DFT results

| Formula | Method | Remark | ⟨CN⟩ | Formation energy [eV per atom] |
|---|---|---|---|---|
| a-Se-Sb (21 at.% Sb, balance Se) | r2SCAN+rVV10 | a learned potential made the glass | 2.27 | -0.0344 |